Computed values

Compound  Space group  Case  Method  Remark  Result
bare W(110) substrate  -  ordered monolayer of the phosphonic acid C6H6F9O3P (R-PO(OH)2 → RPO3H* + ½ H2, R = 1H,1H,2H,2H-perfluorohexyl), 2.36 molecules per nm², 1 per cell  optB88-vdW on rev-vdW-DF2 geometries  not checked against measurements; noisy by about 0.05 eV  bare-substrate work function 5.05 eV
aqueous oxidation of the Si-Ge bond of Si(GeH3)(OH)2-GeH3 (a cluster model of SiGe) by peracetic acid with HF  -  3 further explicit waters, etchant at 1 mol/L, its parts already together, multistep oxidation  r²SCAN-D4/SMD//B3LYP-D4  this method missed its lab check; the change with temperature is unreliable; ωB97M-V's barriers for Ge and SiGe are far above those from measured etch rates  log₁₀(k_TST/s⁻¹) per bond (80 °C, [preassociated etchant] = 1 M) 2.5
a-HfO2 with OH coverage of 6.7 nm⁻²  -  surface O atom (bonded to Hf, and to W of the adsorbate; 0.9 Å below the adsorbate-free surface's top heavy atom) beside intact adsorbed WF6, coverage 0.84 per nm²  HSE06 ΔSCF on r²SCAN+rVV10 geometries  its lab check passed, but had no case like this; one small patch, and a learned potential made the glass; partly dissociated, with a bond stretched by over 18%; a bond of the surface opens  O 1s BE (vs. E_vac of the adsorbate-free surface, one-point calibration to experiment) 536.03 eV; EB(O 1s) − EB(substrate O 1s) 1.68 eV
transition state in the aqueous cleavage of the Si-O bond of Si(CH3)(OH)2-OSiH3 (a cluster model of a low-k organosilicate) by water (helped by HF)  -  3 further explicit waters, etchant at 1 mol/L, direct path with no adduct; at this point: Si-O forms, Si-O breaks and 5 H transfers  ωB97M-V/SMD//B3LYP-D4  -  WBI of the Si–O bond to the leaving group 0.43; IAO charge on the central Si atom 1.77 e; net atomic charge of the leaving O from IAO population analysis -0.95 e; Wiberg index of the developing Si···O bond 0.49
adsorbate-free Mo(110)  -  Hf atom (bonded to 4 F, and to Mo of the surface) of intact adsorbed HfF4, coverage 0.89 per nm²  PBEsol ΔSCF on r²SCAN+rVV10 geometries  its lab check passed, but had no case like this; its calibration, in a metal, may not carry over; less sure for a transition metal in a compound  binding energy Eb of the hafnium 4f7/2 level with respect to the Fermi energy after calibration to one experimental line 15.60 eV
ferroelectric orthorhombic (Pca2_1) HfO2 with 3.12% uncompensated oxygen vacancies (per O site)  -  stress-free, Hf32O62 cell, single domain, axis 1 the long one and 3 along the polarization as counted from fluorite  GGA-PBEsol  not checked against measurements  elastic constant C44 90 GPa; elastic constant C55 92 GPa; elastic constant C66 133 GPa
surface reaction Al(Me-amd)(CH3)(ads) → Al(Me-amd)(ads) + CH3(ads) on IrAl(110) (Al/Ir termination)  -  Me-amd: N,N'-dimethylacetamidinate  r²SCAN+rVV10//rev-vdW-DF2  this method puts whole depositions too far uphill  energy change of the surface reaction, each species adsorbed on its own -0.22 eV
N_O in amorphous In-Ga-Zn-O (In:Ga:Zn = 1:1:4)  -  at an O site originally bonded to Zn at 1.94 Å, Zn at 1.99 Å, Zn at 2.01 Å, Zn at 2.02 Å  HSE06 (relaxed in HSE06)  a learned potential made the glass; not checked against measurements, and a related check on crystals missed; one site in one model; may include the glass's own relaxation  (0/-) acceptor level below the conduction band 0.74 eV; (0/-) acceptor level above the valence band 1.69 eV
LuNi4Sn  #216  r2SCAN structure  r²SCAN + SOC + Boltzmann transport with a constant mean free path  the same calculation in r2SCAN missed its lab check  295 K ordinary Hall coeff. (low field, − for electrons, + for holes) 0.830 ×10⁻¹⁰ m³/C
gas-phase ion-pair formation e⁻ + MoMe → Mo⁺ + CH3⁻ + e⁻  -  -  CCSD(T)//ωB97X-D3(BJ)  not checked against measurements  minimum energy thermochemically required for the reaction at 0 K 9.06 eV
bare Ge(100) slab with p(2×2) dimer buckling  -  surface Ge atom (bonded to 3 Ge, and to F of the adsorbate; 0.6 Å below the adsorbate-free surface's top heavy atom) beside reacted XeF2 (split into Xe (with no bond to the surface) and 2 × F (on Ge)), coverage 0.78 per nm²  HSE06 ΔSCF on r²SCAN+rVV10 geometries  its lab check passed, but had no case like this; a 3p hole stands in for the 3d one; other products may be lower  Ge 3d5/2 BE (vs. E_vac of the adsorbate-free surface, one-point calibration to experiment) 34.59 eV; EB(Ge 3d5/2) − EB(substrate Ge 3d5/2) 0.77 eV
H interstitial in amorphous In-Ga-Zn-O (In:Ga:Zn = 2:1:1)  -  171-atom sample no. 1  HISS + transition-state theory with r²SCAN prefactors  a learned potential made the glass; the activation energy is too high, to judge by measurements  log D (base 10, D in cm²/s) for the +1 charge state at 100 °C -17.8; log D (base 10, D in cm²/s) for the +1 charge state at 200 °C -14.2; log D (base 10, D in cm²/s) for the +1 charge state at 300 °C -11.8; log D (base 10, D in cm²/s) for the +1 charge state at 400 °C -10.2
reaction Ru(cyclo[C(CH(CH3)2)CHCHC(CH2)CHCH])* → Ru* + cyclo[C(CH(CH3)2)CHCHC(CH2)CHCH]* on Ru(0001)  -  -  harmonic transition-state theory on rev-vdW-DF2  this method missed its lab check on barriers  log10(kf/s⁻¹) at 200 °C 9.4; log10(kf/s⁻¹) at 300 °C 10.0; log10(kf/s⁻¹) at 400 °C 10.4; log10 of the reverse rate constant in s⁻¹ at 300 °C, per site at unit coverages 7.1
bare α-Al2O3(0001)  -  ordered monolayer of the alcohol C4H10O (R-OH → RO* + H*, R = butyl, H* on a surface anion)  r²SCAN+rVV10 on rev-vdW-DF2 geometries  not checked against measurements; a small difference, which magnifies errors; at one density or more, protons moved, so the layer isn't quite the equation's product; at one density or more, a surface atom has sunk, which raises the work function, and another form may be as low  reaction energy per additional molecule as coverage goes from 2.56 to 3.41 nm⁻² (negative if favourable) -2.0 eV; reaction energy per additional molecule as coverage goes from 3.41 to 5.11 nm⁻² (negative if favourable) -1.7 eV
amorphous ternary oxide containing indium and zinc in a mole ratio of 1 to 2  -  O atom (neighbours Zn at 1.89 Å (which has 4 O), In at 2.04 Å (5 O), In at 2.17 Å (5 O); 2.78 Å from the defect) at an O vacancy (charge +1; the missing O was bonded to 3 In and 2 Zn; nearest metals Zn at 1.8 Å, In at 2.2 Å, In at 2.4 Å, Zn at 2.5 Å and In at 2.7 Å)  LAK on r²SCAN geometries  not checked against measurements; a learned potential made the glass; it may ionize in a larger cell; this form is never the stable one in HSE06  ¹⁷O a_iso -26.0 MHz; principal ¹⁷O HFCC (smallest in magnitude) -19.3 MHz; ¹⁷O hyperfine coupling Ayy (intermediate-magnitude principal value) -19.3 MHz; principal value of A(¹⁷O) with the largest magnitude -39.3 MHz
precursor complex for the gas-phase reaction between MoCl5 and Si(O)(OSiH3)2 giving Mo(OSiCl(OSiH3)2)Cl4  -  doublet; second reactant: a molecular model of a silanone, which is an Si=O; surface modeled: silica  r²SCAN-D4//ωB97X-D3(BJ)  not checked against measurements  H_rel (298 K, separated reactants as zero) -67.4 kJ mol⁻¹
reaction HBr* → Br* + H* on Si-terminated C54-TiSi2(111) precovered with 18.4 Si per nm²  -  1.36 nm² cell  rev-vdW-DF2  not checked against measurements; the surface itself rearranges; the layer rearranges into a lower form than its reference; an adsorbed state may be short-lived; the layer is metastable  energy change of the surface reaction, each species adsorbed on its own -1.89 eV
gas-phase reaction Hf(NMe2)3(NEt2) → Hf(NHEt)(NMe2)3 + C2H4  -  -  transition-state theory on ωB97M(2)//PBE0-D3(BJ)  not checked against measurements  base-10 logarithm of the high-pressure limiting rate constant (in s⁻¹) at 200 °C -17.5; base-10 logarithm of the high-pressure limiting rate constant (in s⁻¹) at 300 °C -12.1; base-10 logarithm of the high-pressure limiting rate constant (in s⁻¹) at 400 °C -8.3
CoP2 (cobalt diphosphide)  #14  -  RPBE//rev-vdW-DF2  not checked against measurements  harmonic Gibbs free energy of formation at 200 °C from solid Co and black phosphorus -0.481 eV atom⁻¹; harmonic Gibbs free energy of formation at 300 °C from solid Co and black phosphorus -0.474 eV atom⁻¹; harmonic Gibbs free energy of formation at 400 °C from solid Co and black phosphorus -0.467 eV atom⁻¹
a free-standing (110) film of 3 cation layers cut from rutile (P42/mnm) GeO2  -  bare  r²SCAN+rVV10  not checked against measurements  in-plane surface stress τ in the direction of the 2.88 Å cell vector (positive in tension) 4.01 N/m; in-plane surface stress normal to the 2.88 Å lattice vector (positive = tensile) -2.39 N/m; shear surface stress along the 2.88 Å cell edge (absolute value) 0.00 N/m
otherwise unpassivated AlAs(110) surface  -  reaction CH3* → CH3(g) (desorption of a radical) at a surface Al atom, a neighbouring As bears nothing, 1.36 nm² cell  r²SCAN+rVV10  -  length of the Al-C bond before it breaks 1.95 Å
InCl3⁻ formation from gaseous InCl3(PH3) by electron-induced dipolar dissociation with loss of PH3⁺  -  -  CCSD(T)//ωB97X-D3(BJ)  not checked against measurements  minimum energy thermochemically required for the reaction at 0 K 8.10 eV
product complex of the gas-phase ligand exchange Nb(N(CH3)2)5 + AlH3 → NbH(N(CH3)2)4 + AlH2(N(CH3)2)  -  singlet  ωB97M-V//ωB97X-D3(BJ)  not checked against measurements  H_rel (298 K, separated reactants as zero) -175.1 kJ mol⁻¹
gas-phase reaction cyclo[CH(CH3)CH2CH2CH2CH2] → cyclo[C(CH3)CH2CH2CH2CH] + H2  -  -  r²SCAN+rVV10//PBE0-D3(BJ)  not checked against measurements  reaction enthalpy at 298 K 105.0 kJ mol⁻¹